With r²SCAN, we obtain for La1 O4 Ta1 (P2/c) (T/K = 300) a cubic forces at classical thermal displacements percent of harmonic of 14, a four phonon percent of heat carrying phonons scattering of 4 and a tunnelling percent of conductivity of 5.